Calculations on substitutional Zr on the Ni site at the Σ3 (111)[1$\bar{1}$0] symmetric tilt grain boundary of CsCl-type NiAl (on a Ni site at a distance of 2.6 Å from the grain boundary plane, 1 solute atom per 0.57 nm² of boundary) with r2SCAN (remark: not checked against measurements) yield a solute segregation energy, referenced to a substitutional site in bulk NiAl (negative values favour segregation) of -0.94 eV.